{"formula": "In3STe2", "sg": "P-3m1", "xc": "DFT-PBEsol", "C33 [GPa]": 60.77, "C44 [GPa]": 15.89, "Poisson's ratio from the Hill-averaged bulk and shear moduli": 0.378, "longitudinal sound velocity vl (polycrystalline) [km s⁻¹]": 3.240, "isotropic aggregate VS [km s⁻¹]": 1.434, "Debye temperature from elastic constants [K]": 161.3}
{"formula": "HfTi₂N₃", "sg": "I4/mmm", "xc": "DFT-PBEsol", "C33 [GPa]": 579.7, "C44 [GPa]": 146.3, "Poisson's ratio from the Hill-averaged bulk and shear moduli": 0.236, "longitudinal sound velocity vl (polycrystalline) [km s⁻¹]": 7.828, "isotropic aggregate VS [km s⁻¹]": 4.602, "Debye temperature from elastic constants [K]": 702.0}
{"formula": "Ga3AlSb4", "sg": "R3m", "xc": "DFT-PBEsol", "C33 [GPa]": 104.5, "C44 [GPa]": 27.05, "Poisson's ratio from the Hill-averaged bulk and shear moduli": 0.256, "empirically predicted hardness HV [GPa]": 4.627, "longitudinal sound velocity vl (polycrystalline) [km s⁻¹]": 4.228, "isotropic aggregate VS [km s⁻¹]": 2.423}
{"formula": "mercuric hydride", "sg": "P4₂/mnm", "xc": "DFT-PBEsol", "C33 [GPa]": 23.87, "C44 [GPa]": 7.50, "Poisson's ratio from the Hill-averaged bulk and shear moduli": 0.296}